- GeSi₂ (P2/m, no. 10), Sn replacing Si (next to 2 Ge and 2 Si), sublattice concentration 1/16: HSE06 (remark: doubtful: it includes the strain energy of another functional's geometry) substitutional energy 0.65 eV
- Ti₃Ge (Pm3̄n, no. 223), neutral Ti antisite on the Ge site, 32 atoms/cell: PBEsol density of states N(E) averaged over approximately E_F ± 0.4 eV 1.330 states/eV per atom
- Cu₂VS₄, two-dimensional structure: vdW-DF-cx density of states N(E) averaged over approximately E_F ± 0.4 eV 0.660 states/eV per atom
- Au₃Ge₂ (P1̄, no. 2): LDA (remark: doubtful: it includes the strain energy of another functional's geometry) enthalpy of formation 0.11 eV atom⁻¹
- Sc₅S₂ (C2/c, no. 15), (001) facet, 9.3-Å-thick slab: r2SCAN surface energy σ 1.32 J m⁻²
- Mg₃GeSi₄N₈ (C2, no. 5), neutral Si vacancy (site 1 of 3), 32-atom cell, μ_i = μ_i(pure element): r2SCAN ΔE_f 4.73 eV
- CaCuBi (Pnma, no. 62), (010) facet, 6.9-Å-thick slab: HISS calculated direct gap E_g,dir 0.578 eV
- Ti₆PtGe₂ (P6̄2m, no. 189), neutral Pt antisite on the Ti site (6-fold site), 27 atoms/cell: optPBE-vdW density of states N(E) averaged over approximately E_F ± 0.4 eV 0.985 states/eV per atom
- Ba₂CaGa₂P₄ (C2/m, no. 12): HSE06 crystallographic density D_x 4.261 g cm⁻³, average distance from each atom to its closest neighbor 2.613 angstrom, unit cell dimension a 15.68 angstrom, unit cell dimension b 4.032 angstrom, unit-cell parameter c 7.579 angstrom, lattice angle β of the conventional cell 109.9 deg
- CoPt₅, slab cut parallel to the (110) plane, film thickness ~8 Å, {100}-oriented with respect to the parent cubic axes: PBEsol electron work function 5.58 eV
- L10 VIr (P4/mmm), Co substituting for V, 1 in 16: SevenNet-0 (machine-learned potential) substitutional energy 0.53 eV
- Ga (Cmcm, no. 63), (010) facet, 4.0-Å-thick slab: TM electron work function 4.49 eV; vs lab value: Ga (orthorhombic, Cmce): work function 4.2 eV